Calculated properties

When gold in #225 (in shear on (001) along [100], other stresses relaxed) is calculated with r2SCAN meta-GGA (remark: so low a stress is rough, and there may be a later peak), the true shear stress (at 7% shear strain) is 0.91 GPa and the true shear stress (at 10.5% shear strain) is 0.67 GPa.
When zirconia in #137 (tetragonal structure, in shear on (010) along [001], other stresses relaxed) is calculated with RPBE (remark: the crystal gave way at the first strain), the true shear stress (at 0.35% shear strain) is -0.07 GPa.
When SrTiO3 in Pm-3m (cubic perovskite structure, in shear on (110) along [1-10], other stresses relaxed) is calculated with r2SCAN meta-GGA (remark: in r2SCAN the structure is unstable, or nearly so, even before it's strained), the true shear stress (at 21% shear strain) is 20.4 GPa, the true shear stress (at 24.5% shear strain) is 21.9 GPa, the true shear stress (at 28% shear strain) is 22.8 GPa, the true shear stress (at 31.5% shear strain) is 23.3 GPa, the true shear stress (at 35% shear strain) is 23.2 GPa and the true shear stress (at 38.5% shear strain) is 22.7 GPa.
We ran RPBE on LiTaO3 in R3c (LiNbO3-type structure, in shear on (11-20) along [1-100], other stresses relaxed) and found that its true shear stress (at 14% shear strain) is 6.83 GPa.